DFT results

| Compound | Symmetry | Method | Result |
|---|---|---|---|
| Ta$_2$Nb$_2$GeSi | P4mm | optB86b-vdW | near-Fermi-level density of states (DOS, window half-width ≈ 0.2 eV) 0.546 states/eV per atom |
| Mg3Pt2ZnGa3 | P-62m | GAM | near-Fermi-level density of states (DOS, window half-width ≈ 0.2 eV) 0.301 states/eV per atom |
| MoRu3Cu2 | P4/mmm | LAK | near-Fermi-level density of states (DOS, window half-width ≈ 0.2 eV) 1.341 states/eV per atom |
| Hf$_2$As$_2$Se | P$\bar{3}$m1 | rSCAN | near-Fermi-level density of states (DOS, window half-width ≈ 0.2 eV) 0.018 states/eV per atom |
| SnAgAu | P4/nmm | r2SCAN meta-GGA | near-Fermi-level density of states (DOS, window half-width ≈ 0.2 eV) 0.325 states/eV per atom; Drude plasma energy ħω_p averaged over directions 7.632 eV; Drude ħω_p (ab-plane component) 8.034 eV; ω$_p$ ∥ c 6.757 eV; ρ × λ (directional average) 10.18 10⁻¹⁶ Ω m²; ρλ perpendicular to the c-axis 9.215 10⁻¹⁶ Ω m² |
| VNb$_2$Zr$_2$N$_5$ | P3m1 | MS-PBEl | near-Fermi-level density of states (DOS, window half-width ≈ 0.2 eV) 0.361 states/eV per atom |
| Cd$_3$Pt | Pmmm | r2SCAN meta-GGA | near-Fermi-level density of states (DOS, window half-width ≈ 0.2 eV) 0.286 states/eV per atom; avg. Fermi velocity v$_F$ 10.87 10⁵ m/s; Drude plasma energy ħω_p averaged over directions 7.612 eV; ρ × λ (directional average) 10.68 10⁻¹⁶ Ω m² |
| PbCrS$_2$ | R$\bar{3}$m | HSE12s | near-Fermi-level density of states (DOS, window half-width ≈ 0.2 eV) 0.195 states/eV per atom; spin polarisation in the vicinity of the Fermi level 35.39 %; highest spin magnetic moment among all atomic sites 3.013 μ_B |